First-principles data

According to DFT-r2SCAN, CaInSn4 (Cmmm) has a DOS at EF of 0.49 per eV per atom.

At the DFT-r2SCAN level, Li2IrPdN (P4/mmm) shows an average volume of lithium atoms by Bader partitioning of 3.0 Å³, an average volume of iridium atoms by Bader partitioning of 19.4 Å³, an average volume of palladium atoms by Bader partitioning of 22.8 Å³ and an average volume of nitrogen atoms by Bader partitioning of 11.9 Å³.

At the DFT-r2SCAN level, rhombohedral Sc4Rh3Pd (R-3m) shows an unscreened intraband plasma energy of 5.04 eV, an energy of the lowest plasmon mode of 10.95 eV, a −ε1/ε2 at 633 nm of 0.51, an opaque-surface solar absorptance α_sol of 41 %, a VLT (10 nm film) of 47 % and an energy width ΔE of the hyperbolic window of 0.00 eV.

At the r²SCAN+rVV10 level, TlAgSbBr6 (P-31c) shows a N(EF) including spin-orbit coupling of 0.48 per eV per atom.